| Compound | Space group | System | Functional | Magnetization M [μB/atom] |
|---|---|---|---|---|
| CaCr2S4 | #10 | spin spiral, turn angle 120° | DFT-PBEsol | 0.00 |